intermetallic CoPd2 (P-3m1) / DFT-r2SCAN / volume per atom 13.8 Å³ per atom
nickel vanadium oxide NiV3O6 (Ia-3) / DFT-r2SCAN / volume per atom 10.0 Å³ per atom